Mg4ScAlO7 [P6_3/mmc, No. 194] was studied in DFT (LDA), where its mean electron mass equals 0.42 m_e. ZrRu5Si4 [P4/mmm, No. 123] was studied in DFT (LDA), where its density of states within about 0.2 eV of the Fermi level equals 0.444 states/eV per atom.